We ran r2SCAN on NaAuI2 (P63/mmc) and found that its mean electron mass is 0.38 electron masses.
We ran LDA+U on K2NaVO8 (I-42m, #121) and found that its mean electron mass is 3.48 electron masses.
We ran PBEsol on tristrontium aluminate (I4/mmm, #139) and found that its mean electron mass is 0.55 electron masses.
We ran optB88-vdW on Al4GaP3Se3 (Pmm2, #25) and found that its mean electron mass is 0.43 electron masses.